First-principles data

RuLiO3 (R3c, rhombohedral)
functional: r2SCAN
formation energy: -1.47 eV per atom

LiCo2P (Fm-3m)
functional: PBE
formation energy: -0.47 eV per atom

monoclinic Cu2SiS3 (Cc, monoclinic)
functional: HSE06
formation energy: -0.58 eV per atom

Pb2S5O6(SO4) (P1)
functional: PBE
formation energy: -1.09 eV per atom

Cs2PdBr4 (cesium tetrabromopalladate) (C2/m, monoclinic)
functional: r2SCAN
formation energy: -1.36 eV per atom

Pt2TlSe3 (P-3m1, trigonal)
functional: r2SCAN+rVV10
formation energy: -0.50 eV per atom

Ag4K2Se3 (C2/m, monoclinic)
functional: PBE
formation energy: -0.52 eV per atom

imiterite HgAg2S2
functional: r2SCAN+rVV10
formation energy: -0.17 eV per atom

Cu2CO3Br2 (P2/c, monoclinic)
functional: r2SCAN+rVV10
formation energy: -0.84 eV per atom

CoLi2O2 (P-4m2, tetragonal)
functional: r2SCAN
formation energy: -1.61 eV per atom

Au3Cs3SbAs (R3m, rhombohedral)
functional: r2SCAN
formation energy: -0.60 eV per atom

La4Si2Bi (I4/mmm)
functional: r2SCAN
formation energy: -0.65 eV per atom

Ag2S (Cmcm)
functional: r2SCANh
formation energy: -0.16 eV per atom
lab value: Ag2S (α): formation enthalpy -31.8 kJ/mol (298 K)

Al5Sc4La (R-3m, rhombohedral), no spin
functional: r2SCAN
formation energy: -0.40 eV per atom

AlNaCs2F6 (Fm-3m, cubic)
functional: r2SCAN+rVV10
formation energy: -3.49 eV per atom

V2KO4 (P2_1/m, monoclinic)
functional: PBE
formation energy: -2.25 eV per atom

OsTiFeO6 (P312, trigonal)
functional: r2SCAN+U
formation energy: -1.99 eV per atom

La8(CN2)11I2 (Imm2)
functional: r2SCAN+rVV10
formation energy: -1.00 eV per atom

NiCoSiP (P4/nmm, tetragonal)
functional: r2SCAN
formation energy: -0.34 eV per atom

NaBSe3 (Cc, monoclinic), no spin
functional: r2SCAN+rVV10
formation energy: -0.51 eV per atom

Ba3Ag2O5Br (P4/mmm, tetragonal)
functional: r2SCAN+rVV10
formation energy: -1.78 eV per atom

CuMgAs (Cmcm, orthorhombic)
functional: r2SCAN
formation energy: -0.37 eV per atom

SnTl3F5 (Cmcm, orthorhombic)
functional: r2SCAN
formation energy: -2.07 eV per atom

Mg6Zr4As5Se5 (P-3m1)
functional: r2SCAN+rVV10
formation energy: -1.33 eV per atom

OsFe2Na5O8 (P-1, triclinic)
functional: r2SCAN
formation energy: -1.63 eV per atom

RbWN2 (Fd-3m)
functional: r2SCAN
formation energy: -0.55 eV per atom

SiNH6 (R-3m, rhombohedral)
functional: r2SCAN+rVV10
formation energy: -0.14 eV per atom

BeNi2H (I4mm, tetragonal)
functional: r2SCAN
formation energy: -0.18 eV per atom

Ga2Au2Sr (I4/mmm, tetragonal)
functional: r2SCAN
formation energy: -0.61 eV per atom

AlTlF6 (Imma, orthorhombic)
functional: r2SCAN
formation energy: -2.89 eV per atom

Mn3Cs2S4 (Ibam, orthorhombic)
functional: r2SCAN
formation energy: -1.33 eV per atom

HgIBr (mercuric bromoiodide) (Cm, monoclinic)
functional: r2SCAN+rVV10
formation energy: -0.43 eV per atom